Calculated properties

r²SCAN gives KRuO3 (R-3) ((0001) biaxial strain, ε∥ = +4.5%, ε⊥ = 0) (remark: doubtful: the average over energy may be far from the value at the Fermi level itself, and can even change the other way) a density of states within about 0.2 eV of the Fermi energy of 0.554 states/eV per atom.
HSE06 predicts that V2Ru (I4/mmm) has a density of states within about 0.2 eV of the Fermi energy of 0.549 states/eV per atom and a Fermi velocity averaged over the Fermi surface of 5.066 10⁵ m/s.
BEEF-vdW gives V3Nb2 (R-3m) a density of states within about 0.2 eV of the Fermi energy of 1.757 states/eV per atom.
mBEEF gives TiVSi (P4/nmm) a density of states within about 0.2 eV of the Fermi energy of 0.535 states/eV per atom.
PBEsol+SOC gives TaNi (Pm-3m) a density of states within about 0.2 eV of the Fermi energy of 1.339 states/eV per atom.
HSE06 predicts that ZrRuSi (P-62m) has a density of states within about 0.2 eV of the Fermi energy of 0.335 states/eV per atom.
mBEEF gives CaRuPb2O6 (R-3) (+4.5% uniaxial strain along [1-100]) a density of states within about 0.2 eV of the Fermi energy of 0.214 states/eV per atom, a spin polarization near EF of 96.80 % and a max. atomic spin moment ms of 1.537 Bohr magnetons.
BEEF-vdW gives SrAuGe2 (Cmcm) (under biaxial strain of +1% in the (001) plane) a density of states within about 0.2 eV of the Fermi energy of 0.369 states/eV per atom.
LDA gives Ba4Pd (Pm-3m) (cell parameters taken from Ba4Ni) a density of states within about 0.2 eV of the Fermi energy of 0.853 states/eV per atom, a modulus of rigidity (Hill average) of 10.75 GPa, a Young's modulus E in the Hill approximation of 28.92 GPa, a C11 of 48.27 GPa, a C12 of 22.62 GPa and a C44 of 9.55 GPa.
MS-PBEl gives MgRh4Al3 (Cmmm) (under biaxial strain of +1.5% in the (001) plane) a density of states within about 0.2 eV of the Fermi energy of 0.178 states/eV per atom.
r2SCAN-L predicts that Nb2Ga3 (P-1) has a density of states within about 0.2 eV of the Fermi energy of 0.397 states/eV per atom.
r²SCAN gives In3Ag2Co2Sb3 (P3m1) (at 2 GPa) a density of states within about 0.2 eV of the Fermi energy of 0.485 states/eV per atom.